Computed values

[r²SCAN] orthorhombic Au10Pd2Ca (space group Fmmm): quadrupole coupling size (Pd) = 86.6 MHz, highest NQR line (Pd) = 24.9 MHz